DFT results

Formula	System	Method	Remark	Quadrupole coupling C_Q of ¹⁷O [MHz]
amorphous InGaZnO₄ cooled from the melt at 3 K/ps	O atom (bonded to 1 In, 1 Ga and 1 Zn; 3.39 Å from the defect) at interstitial H (charge +1; as a hydroxyl; nearest metals Ga at 2.3 Å, In at 2.5 Å, In at 2.8 Å, In at 3.1 Å and Zn at 3.2 Å)	HSE06 on r²SCAN geometries	such values missed their lab check; a learned potential made the glass	-4.90